First-principles data

According to r2SCAN+rVV10, the (110) facet of FeIrRuSi in F-43m, No. 216 (8.3 Å thick film) (remark: doubtful: it includes the strain energy of another functional's geometry) has a surface energy of 2.39 J/m².
According to r2SCAN-L, Sb at the Te position (Sb_Te) (site 3 of 3) in 1T'-TaTe2 (site fraction 1/18) (remark: doubtful: it includes the strain energy of another functional's geometry) has a substitution energy of 0.99 eV.